optB88-vdW on rev-vdW-DF2 geometries run on unmodified HfO2(001) in the monoclinic phase, ordered monolayer of the thiol C11H24OS (R-SH → RS* + H*, R = 11-hydroxyundecyl, H* on a surface anion), 1-molecule cell, 3.79 molecules/nm² (remark: not checked against measurements) finished: reaction energy per molecule (from the uncoated surface and the gas, negative if favourable) = -2.88 eV
BEEF-vdW on rev-vdW-DF2 geometries run on clean W(110), ordered monolayer of the alkyne C6H10 (R-C≡CH → RCC* + ½ H2, R = butyl), 1-molecule cell, 4.72 molecules/nm² (remark: not checked against measurements) finished: reaction energy per molecule (from the uncoated surface and the gas, negative if favourable) = -3.45 eV, work function of the uncoated surface = 5.07 eV
BEEF-vdW on rev-vdW-DF2 geometries run on clean TiN(100) surface, ordered monolayer of the carboxylic acid C9H18O2 (R-COOH → RCOO* + ½ H2, R = octyl), 2-molecule cell, 3.2 molecules/nm² (remark: not checked against measurements) finished: reaction energy per molecule (from the uncoated surface and the gas, negative if favourable) = -2.50 eV, work function of the uncoated surface = 3.15 eV
BEEF-vdW on rev-vdW-DF2 geometries run on bare α-Al2O3(0001) slab, ordered monolayer of the thiol C10H5F17S (R-SH → RS* + H*, R = 1H,1H,2H,2H-perfluorodecyl, H* on a surface anion), 2-molecule cell, 3.41 molecules/nm² (remark: not checked against measurements) finished: reaction energy per molecule (from the uncoated surface and the gas, negative if favourable) = -1.93 eV
rev-vdW-DF2 run on bare rutile SnO2(110), ordered monolayer of the phosphonic acid C18H39O3P (R-PO(OH)2 → RPO3H* + H*, R = octadecyl, H* on a surface anion), 3.11 molecules per nm², 2 per cell (remark: not checked against measurements; sensitive to the slab's thickness; a proton has passed between the heads, so the equation gives their average form) finished: reaction energy per molecule (from the uncoated surface and the gas, negative if favourable) = -4.67 eV, reaction energy per area (from the uncoated surface and the gas, negative if favourable) = -14.5 eV/nm²
optB88-vdW on rev-vdW-DF2 geometries run on clean Au(111), ordered monolayer of the thiol C2H6S (R-SH → RS* + ½ H2, R = ethyl), 2-molecule cell, 5.49 molecules/nm² (remark: not checked against measurements; without the metal adatoms that real thiolates bind; without the herringbone reconstruction) finished: reaction energy per molecule (from the uncoated surface and the gas, negative if favourable) = -0.55 eV
r²SCAN+rVV10 on rev-vdW-DF2 geometries run on unmodified WO3(001) in the monoclinic phase, ordered monolayer of the carboxylic acid C13H10O2 (R-COOH → RCOO* + H*, R = biphenyl-4-yl, H* on a surface anion), 2-molecule cell, 3.69 molecules/nm² (remark: not checked against measurements; protons moved, so the layer isn't quite the equation's product) finished: reaction energy per molecule (from the uncoated surface and the gas, negative if favourable) = -2.03 eV
r²SCAN+rVV10 on rev-vdW-DF2 geometries run on clean Ta(110), ordered monolayer of the thiol C4H10S (R-SH → RS* + ½ H2, R = butyl), 2-molecule cell, 3.72 molecules/nm² (remark: not checked against measurements) finished: reaction energy per molecule (from the uncoated surface and the gas, negative if favourable) = -3.40 eV, work function of the uncoated surface = 5.01 eV
optB88-vdW on rev-vdW-DF2 geometries run on bare anatase TiO2(101), ordered monolayer of the thiol C11H24S (R-SH → RS* + H*, R = undecyl, H* on a surface anion), 2.58 molecules per nm², 1 per cell (remark: not checked against measurements; protons moved, so the layer isn't quite the equation's product) finished: reaction energy per molecule (from the uncoated surface and the gas, negative if favourable) = -2.11 eV
rev-vdW-DF2 run on Si(111), with one H on each top Si atom, ordered monolayer of the alkyne C20H38 (Si-H* + R-C≡CH → Si-CH=CHR*, R = octadecyl), 3.91 molecules per nm², 2 per cell (remark: not checked against measurements) finished: reaction energy per molecule (from the uncoated surface and the gas, negative if favourable) = -3.51 eV, reaction energy per area (from the uncoated surface and the gas, negative if favourable) = -13.7 eV/nm²
rev-vdW-DF2 run on bare Ru(0001), ordered monolayer of the thiol C4H10S (R-SH → RS* + ½ H2, R = butyl), 4.54 molecules per nm², 2 per cell (remark: not checked against measurements) finished: reaction energy per molecule (from the uncoated surface and the gas, negative if favourable) = -2.40 eV, reaction energy per area (from the uncoated surface and the gas, negative if favourable) = -10.9 eV/nm², work function of the uncoated surface = 5.33 eV
optB88-vdW on rev-vdW-DF2 geometries run on bare monoclinic ZrO2(-111), ordered monolayer of the thiol C4H10S (R-SH → RS* + H*, R = butyl, H* on a surface anion), 4.51 molecules per nm², 2 per cell (remark: not checked against measurements; protons moved, so the layer isn't quite the equation's product) finished: reaction energy per molecule (from the uncoated surface and the gas, negative if favourable) = -1.50 eV
optB88-vdW on rev-vdW-DF2 geometries run on clean Cu(100), ordered monolayer of the sulfonic acid C12H26O3S (R-SO3H → RSO3* + ½ H2, R = dodecyl), 2-molecule cell, 5.26 molecules/nm² (remark: not checked against measurements) finished: reaction energy per molecule (from the uncoated surface and the gas, negative if favourable) = -2.60 eV
rev-vdW-DF2 run on clean Mo(110), ordered monolayer of the phosphonic acid C10H6F17O3P (R-PO(OH)2 → RPO3H* + ½ H2, R = 1H,1H,2H,2H-perfluorodecyl), 1-molecule cell, 2.38 molecules/nm² (remark: not checked against measurements) finished: reaction energy per molecule (from the uncoated surface and the gas, negative if favourable) = -3.27 eV, reaction energy per area (from the uncoated surface and the gas, negative if favourable) = -7.8 eV/nm², work function of the uncoated surface = 4.84 eV
BEEF-vdW on rev-vdW-DF2 geometries run on clean Co(0001), ordered monolayer of the phosphonic acid C2H7O3P (R-PO(OH)2 → RPO3H* + ½ H2, R = ethyl), 1-molecule cell, 3.81 molecules/nm² (remark: not checked against measurements) finished: reaction energy per molecule (from the uncoated surface and the gas, negative if favourable) = -1.20 eV, work function of the uncoated surface = 5.13 eV
r²SCAN+rVV10 on rev-vdW-DF2 geometries run on clean Ag(111), ordered monolayer of the phosphonic acid C10H6F17O3P (R-PO(OH)2 → RPO3H* + ½ H2, R = 1H,1H,2H,2H-perfluorodecyl), 1-molecule cell, 2.78 molecules/nm² (remark: not checked against measurements) finished: reaction energy per molecule (from the uncoated surface and the gas, negative if favourable) = -2.15 eV, work function of the uncoated surface = 4.53 eV